First-principles data

CdZn2S2Se (space group R3m), V_Se^0 center, 24-atom host supercell, chemical potentials taken from the elemental phases
functional: HSE06
remark: doubtful: it includes the strain energy of another functional's geometry
defect formation enthalpy ΔHf: 1.82 eV

Cs2SnBr4I2 (space group I4/mmm), I_Br^0 center, 36-atom host supercell, chemical potentials taken from the elemental phases
functional: PET-OMAD-S (machine-learned potential)
defect formation enthalpy ΔHf: 0.50 eV

SrZrPd2 (space group P4/mmm), V_Sr^0 center, 32-atom host supercell, chemical potentials taken from the elemental phases
functional: HSE06
remark: doubtful: it includes the strain energy of another functional's geometry
defect formation enthalpy ΔHf: 0.68 eV

CeRu2P2 (space group I4/mmm), V_Ru^0 center, 25-atom host supercell, chemical potentials taken from the elemental phases
functional: HSE06
remark: doubtful: it includes the strain energy of another functional's geometry
defect formation enthalpy ΔHf: 2.03 eV

Y3PtAl3Ge2 (space group P-62m), Al_Ge^0 center, 27-atom host supercell, chemical potentials taken from the elemental phases
functional: r²SCAN+rVV10
defect formation enthalpy ΔHf: 0.77 eV

ordered HfPtSe2.5Te1.5 (space group Pm), F_i^0 center, 24-atom host supercell, chemical potentials taken from the elemental phases
functional: rVV10
defect formation enthalpy ΔHf: -2.20 eV

MgLaSn (space group P6_3/mmc), C_i^0 center, 36-atom host supercell, chemical potentials taken from the elemental phases
functional: r²SCAN+D3(BJ)
defect formation enthalpy ΔHf: 1.61 eV

V6MoFe (space group Pm-3), Va_Fe^0 center, 32-atom host supercell, chemical potentials taken from the elemental phases
functional: r2SCAN
defect formation enthalpy ΔHf: 3.24 eV

GaAlNP (space group Cm), V_N^0 center (site 1 of 3), 36-atom host supercell, chemical potentials taken from the elemental phases
functional: MACE-MPA-0 (machine-learned potential)
defect formation enthalpy ΔHf: 3.07 eV

ordered Sn0.5Si1.5GeC (space group Fmm2), Ge_Sn^0 center, 32-atom host supercell, chemical potentials taken from the elemental phases
functional: HSE06
remark: doubtful: it includes the strain energy of another functional's geometry
defect formation enthalpy ΔHf: -0.35 eV

NbVMo2 (space group Fm-3m), Va_Nb^0 center, 32-atom host supercell, chemical potentials taken from the elemental phases
functional: r2SCAN
defect formation enthalpy ΔHf: 3.71 eV

ZrCu5Al7 (space group C2), Al_Cu^0 center (next to 6 Al and 4 Cu), 26-atom host supercell, chemical potentials taken from the elemental phases
functional: r²SCAN+D3(BJ)
remark: doubtful: it includes the strain energy of another functional's geometry
defect formation enthalpy ΔHf: 0.54 eV